Simulation summary

Task: estimate the PBEsol ΔSCF on r2SCAN+rVV10 geometries result for a surface Mo atom (bonded to 10 Mo, and to C of the adsorbate; level with the adsorbate-free surface's top heavy atom) beside intact adsorbed 1,2,4-triazole on pristine Mo(110) (surface coverage 0.89 nm⁻²) (remark: its lab check passed, but had no case like this).
Answer: core-level Mo 3d5/2 binding energy (from the Fermi level, calibrated to one measured line) 227.69 eV and core-level Mo 3d5/2 binding-energy shift (relative to the substrate's own line) -0.21 eV